First-principles data

We ran DD-PBE0 on HSE06 geometries on Os replacing Zn in zinc oxide ZnO (charge +3, spin 1/2, about Cs symmetry, nucleus: Os with 5 O at 1.79 to 2.07 Å, part of the defect and with the most spin) (remark: transition-metal guests' couplings missed their lab check; the orbital term is left out, and may be large; the isotropic part lacks core polarization) and found that its dipolar hyperfine coupling constant T of ¹⁸⁹Os (A∥ = A_iso + 2T) is -79.6 MHz.
When Os on Zr's site in monoclinic ZrO2 (P21/c) (charge +1, spin 3/2, about C1 symmetry, nucleus: Os with 6 O at 1.90 to 2.04 Å, part of the defect and with the most spin) is calculated with HSE (remark: transition-metal guests' couplings missed their lab check; the orbital term is left out, and may be large; the isotropic part lacks core polarization; in a test radical the isotropic part was over 25% off the all-electron value), the dipolar hyperfine coupling constant T of ¹⁸⁹Os (A∥ = A_iso + 2T) is 5.06 MHz.
When Os on Ti's site in tetragonal SrTiO3 (I4/mcm) (charge -1, spin 1/2, about C4h symmetry, nucleus: Os with 6 O at 1.99 to 2.02 Å, part of the defect and with the most spin) is calculated with HSE (remark: transition-metal guests' couplings missed their lab check; some of the distortion may be the host's own; the orbital term is left out, and may be large; the isotropic part lacks core polarization; in a test radical the isotropic part was over 25% off the all-electron value), the dipolar hyperfine coupling constant T of ¹⁸⁹Os (A∥ = A_iso + 2T) is -74.4 MHz.